Compound; Symmetry; Case; Theory; Remark; Result
Mg2SrP2; P-3m1; +0.8% uniaxial strain along [0001]; PBEsol; -; "energy relative to the unstrained structure 0.390 meV/atom; uniaxial stress (tension positive) 0.718 GPa"
MgCd3Te4; Pmm2; +1.2% shear strain between [001] and [010]; PET-OMat-S (machine-learned potential); -; "energy relative to the unstrained structure 0.273 meV/atom; shear component of the stress tensor 0.208 GPa"
Ag2AsS3; Imm2; -4.5% biaxial strain in the (100) plane; PBEsol; doubtful; energy relative to the unstrained structure 23.02 meV/atom
CaIn2PbBr6; R3; -3% uniaxial strain along [0001]; PBEsol; -; "energy relative to the unstrained structure 0.828 meV/atom; uniaxial stress (tension positive) -0.243 GPa"
HgZn3Se2Te2; R3m; +2% uniaxial strain along [1-100], other dimensions held; Stillinger-Weber (force field); -; "energy relative to the unstrained structure 3.171 meV/atom; uniaxial stress (tension positive) 1.850 GPa"
Al3GaSb3As; Pmm2; +1.5% biaxial strain in the (100) plane; PBEsol; -; "energy relative to the unstrained structure 4.480 meV/atom; average in-plane normal stress (+ tensile, − compressive) 1.723 GPa"
ZrS2Br2; C2/m; +2% biaxial strain in the (001) plane; rVV10; -; "energy relative to the unstrained structure 5.134 meV/atom; average in-plane normal stress (+ tensile, − compressive) 1.506 GPa"
Sc4TiO8; C2/m; +1.5% biaxial strain in the (010) plane, other dimensions held; r²SCAN; -; "energy relative to the unstrained structure 5.094 meV/atom; average in-plane normal stress (+ tensile, − compressive) 4.351 GPa"
AlGa3PN3; Pm; +1.6% uniaxial strain along [100], other dimensions held; SevenNet-0 (machine-learned potential); -; "energy relative to the unstrained structure 1.991 meV/atom; uniaxial stress (tension positive) 2.949 GPa"
BSiPN4; R3; +3% biaxial strain in the (10-10) plane; r²SCAN+D4; -; "energy relative to the unstrained structure 30.84 meV/atom; average in-plane normal stress (+ tensile, − compressive) 13.66 GPa"
Al2NiMo; Fm-3m; +2% biaxial strain in the (001) plane; BEEF-vdW; doubtful; energy relative to the unstrained structure 6.646 meV/atom
copper germanium sulfide (Cu2GeS3); Imm2; +2.4% uniaxial strain along [001]; r²SCAN+rVV10; -; "energy relative to the unstrained structure 1.847 meV/atom; uniaxial stress (tension positive) 1.403 GPa"
1T-tin diselenide; -; +4.5% uniaxial strain along [11-20], other dimensions held; r²SCAN+D3(BJ); -; "energy relative to the unstrained structure 16.39 meV/atom; uniaxial stress (tension positive) 4.168 GPa"
AlTlZnSe3Te; P1; -1.5% biaxial strain in the (001) plane, other dimensions held; PET-MAD-S 1.6 (machine-learned potential); -; "energy relative to the unstrained structure 3.460 meV/atom; average in-plane normal stress (+ tensile, − compressive) -1.379 GPa"
tetragonal lead titanate; -; -2% uniaxial strain along [100]; r²SCAN; -; "energy relative to the unstrained structure 2.138 meV/atom; uniaxial stress (tension positive) -2.536 GPa"
pyrite-type platinum pernitride; -; +0.8% biaxial strain in the (001) plane; PET-MAD-S 1.6 (machine-learned potential); -; "energy relative to the unstrained structure 2.663 meV/atom; average in-plane normal stress (+ tensile, − compressive) 5.665 GPa"
wurtzite gallium nitride; -; +3% shear strain between [0001] and [1-100]; Tersoff (force field); -; "energy relative to the unstrained structure 2.624 meV/atom; shear component of the stress tensor 2.474 GPa"
GaInAsP; P-4m2; +1.5% uniaxial strain along [001]; r²SCAN+D3(BJ)-ATM; -; "energy relative to the unstrained structure 1.276 meV/atom; uniaxial stress (tension positive) 1.156 GPa"
C; Fd-3m; +2.4% biaxial strain in the (110) plane, other dimensions held; LDA; -; "energy relative to the unstrained structure 23.95 meV/atom; average in-plane normal stress (+ tensile, − compressive) 28.43 GPa"
CdLi2I4; P-42m; +2.4% biaxial strain in the (001) plane, other dimensions held; SevenNet-0 (machine-learned potential); -; "energy relative to the unstrained structure 2.200 meV/atom; average in-plane normal stress (+ tensile, − compressive) 0.376 GPa"
double perovskite strontium aluminum tantalate; Fm-3m; +3% biaxial strain in the (110) plane; PET-OMat-S+D3(BJ) (machine-learned potential); -; "energy relative to the unstrained structure 22.84 meV/atom; average in-plane normal stress (+ tensile, − compressive) 9.727 GPa"
Zn2MgO3; I-4m2; -2.25% biaxial strain in the (110) plane, other dimensions held; rigid-ion Morse (force field); -; "energy relative to the unstrained structure 11.54 meV/atom; average in-plane normal stress (+ tensile, − compressive) -7.350 GPa"
trigonal BaSi2; P-3m1; -1.5% biaxial strain in the (11-20) plane; MACE-MPA-0 (machine-learned potential); -; "energy relative to the unstrained structure 3.188 meV/atom; average in-plane normal stress (+ tensile, − compressive) -1.347 GPa"
alpha-Ti; P63/mmc; +1.2% biaxial strain in the (10-10) plane; GFN1-xTB (tight binding); -; "energy relative to the unstrained structure 4.563 meV/atom; average in-plane normal stress (+ tensile, − compressive) 2.765 GPa"